First-principles data

A Si atom (bonded to 1 O at 1.64 Å and 3 Si at 2.30 to 2.33 Å; 2.4 Å into the Si from the interface) in a stack of 1.5% biaxially compressed SiO2/Si(001) was studied in HSE06 ΔSCF (remark: atoms' shifts narrowly missed their lab check; one small model of the interface; the frozen core made Si's shifts 12% too large in test molecules), where its Si 2p BE shift (reference: mean Si⁰ peak position inside the Si layer) equals 0.53 eV.